{"formula": "radium titanium sulfide (RaTiS3)", "sg": "Cmc21", "xc": "r2SCAN+rVV10", "E_f [eV atom⁻¹]": -1.96}
{"formula": "scandium tungsten boride (ScWB4)", "sg": "Immm", "xc": "r²SCAN", "E_f [eV atom⁻¹]": -0.67}
{"formula": "BiCl3 (bismuth(III) chloride)", "sg": "P-1", "xc": "r2SCAN+D4", "E_f [eV atom⁻¹]": -1.19, "experimental value": "BiCl3 (phase not stated): formation enthalpy -379.1 kJ/mol (298 K)"}
{"formula": "MgMn4CoNi4", "sg": "P4/m", "xc": "r²SCAN", "E_f [eV atom⁻¹]": -0.26}
{"formula": "Ba-Ga-Sn compound BaGaSn", "sg": "P-6m2", "xc": "r²SCAN", "E_f [eV atom⁻¹]": -0.68}
{"formula": "MgB2N2", "sg": "R-3m", "xc": "r²SCAN", "E_f [eV atom⁻¹]": -0.69}
{"formula": "lanthanum manganese titanium oxide (La2MnTiO6)", "sg": "P21/c", "xc": "PBE", "E_f [eV atom⁻¹]": -2.96}
{"formula": "nickel iridium beryllium boride (Ni2Ir2Be3B)", "sg": "Cmmm", "xc": "PBE", "E_f [eV atom⁻¹]": -0.46}
{"formula": "Ca2SnN2", "sg": "Cmce", "xc": "r²SCAN", "E_f [eV atom⁻¹]": -0.82}
{"formula": "YIr3B2", "sg": "P6/mmm", "xc": "PBE", "E_f [eV atom⁻¹]": -0.68}
{"formula": "PbCl2-type barium difluoride", "xc": "r²SCAN", "E_f [eV atom⁻¹]": -4.16, "experimental value": "BaF2 (Fm-3m): formation enthalpy -1207.1 kJ/mol (298 K)"}
{"formula": "lithium palladium oxide (Li4PdO4)", "sg": "Pc", "xc": "r²SCAN", "E_f [eV atom⁻¹]": -1.56}
{"formula": "lutetium tantalum carbide (Lu2TaC2)", "sg": "R-3m", "xc": "r2SCAN+rVV10", "E_f [eV atom⁻¹]": -0.66}
{"formula": "Pd-Sn compound PdSn", "sg": "Fm-3m", "xc": "r²SCAN", "E_f [eV atom⁻¹]": -0.22}
{"formula": "Co-Cu-Al compound CoCuAl2", "sg": "Fm-3m", "xc": "r²SCAN", "E_f [eV atom⁻¹]": -0.34}
{"formula": "hafnium cobalt iridium silicide (Hf6Co8Ir8Si7)", "sg": "Fm-3m", "xc": "r²SCAN", "E_f [eV atom⁻¹]": -0.77}
{"formula": "Fe7NiN2", "sg": "C2/m", "xc": "r²SCAN", "E_f [eV atom⁻¹]": -0.06}
{"formula": "potassium actinium telluride (KAcTe2)", "sg": "R-3m", "xc": "r2SCAN+rVV10", "E_f [eV atom⁻¹]": -1.76}
{"formula": "Cs2MnAuCl6", "sg": "I4/mmm", "xc": "PBE", "E_f [eV atom⁻¹]": -1.32}
{"formula": "Sn3PS4Cl3", "sg": "R3", "xc": "HSE06+D3", "E_f [eV atom⁻¹]": -0.63}
{"formula": "Li-Rh compound Li7Rh", "sg": "P-6m2", "xc": "r²SCAN", "E_f [eV atom⁻¹]": 0.00}
{"formula": "ThNi2Ge2", "sg": "I4/mmm", "xc": "r²SCAN", "E_f [eV atom⁻¹]": -0.72}
{"formula": "cesium gadolinium oxide (Cs5GdO4)", "sg": "R3", "xc": "PBE", "E_f [eV atom⁻¹]": -1.56}
{"formula": "Cd2P3Cl", "sg": "C2/c", "xc": "r²SCAN", "E_f [eV atom⁻¹]": -0.49}